Computed values

With rev-vdW-DF2, we obtain for a slab cut parallel to the (10-10) plane of calcium gold antimonide (Ca6AuSb2) (about 14 Å thick (on the ordered crystal's own axes)) a work function of 2.9 eV. Calculations on the (11-20) surface of titanium hafnium niobium carbide (TiHf2NbC4) (#160) (4.8 Å film) with DFT-r2SCAN yield a work function of 3.8 eV. Calculations on a 2D sheet of titanium zirconium molybdenum telluride (Ti2ZrMoTe8) (#10) (1 layer) with HISS (remark: not the ground state; doubtful: this k-mesh is coarse for a metal) yield a work function of 5.2 eV. Calculations on the (001) surface of LaPb intermetallic (#141) (5.5 Å film) with HSE12 (remark: doubtful) yield a work function of 2.7 eV. Calculations on the (11-20) surface of BaAuSn intermetallic (#187) (12.2 Å film) with SG4 yield a work function of 3.4 eV. With HISS, we obtain for the (11-20) surface of titanium selenide (TiSe) (#187) (11.8 Å film) a work function of 3.7 eV. Calculations on the (101) surface of Mg2Pd intermetallic (#140) (10.5 Å film) with DFT-r2SCAN yield a work function of 3.8 eV. With vdW-DF-cx, we obtain for the (101) surface of titanium tungsten silicide (Ti2WSi2) (#127) (10.6 Å film) a work function of 3.7 eV. Calculations on the (110) surface of YTi2Co3 intermetallic (#123) (6.3 Å film) with DFT-r2SCAN yield a work function of 3.8 eV. With DFT-HSE06, we obtain for a slab cut parallel to the (110) plane of Ta2NbRu2Cu intermetallic (about 8 Å thick, with Ni for the outermost Ru) a work function of 4.0 eV. Calculations on the (110) surface of MnAl intermetallic (#221) (10.3 Å film) with DFT-r2SCAN yield a work function of 4.5 eV. Calculations on B2 ScIr(110) (11.3 Å film) with DFT-PBEsol yield a work function of 4.3 eV. Calculations on the (100) surface of Pt2CuGa intermetallic (#139) (9.9 Å film) with DFT-r2SCAN yield a work function of 4.9 eV. With DFT-HSE06, we obtain for the (110) surface of La8Zn intermetallic (#139) (22.6 Å film) a work function of 2.8 eV. Calculations on the (010) surface of Ba6PdAg5 intermetallic (#65) (16.7 Å film) with r²SCAN+D3(BJ)-ATM yield a work function of 2.3 eV. Calculations on a slab cut parallel to the (10-10) plane of Co2Ni2Cu intermetallic (about 8 Å thick (on the ordered crystal's own axes), with Pd for the outermost Ni) with HSE12s (remark: doubtful) yield a work function of 4.0 eV.